SrScAsH2 in Cmcm, No. 63 by DFT (r2SCAN) → Sr 4d PDOS at EF (states/eV/Sr atom) 0.001, Sc 3d PDOS at EF (states/eV/Sc atom) 0.010, As 4s PDOS at EF (states/eV/As atom) 0.00, As 4p PDOS at EF (states/eV/As atom) 0.011, H 1s PDOS at EF (states/eV/H atom) 0.001
AlNS2Cl4 in Pnma, No. 62 by DFT (r2SCAN) → r2SCAN-calculated gap in the absence of spin-orbit effects 2.31 eV
Y5PdCu4 in P4/mmm, No. 123 by DFT (r2SCAN) → interband ε2 at 0.5 eV 59, interband ε2 at 0.75 eV 49, interband ε2 at 1 eV 26, interband ε2 at 1.25 eV 15, interband ε2 at 1.5 eV 8.8, interband ε2 at 2 eV 5.6
Ag6ZnSn in Amm2 by DFT (r2SCAN) → DOS at the Fermi level 0.27 per eV per atom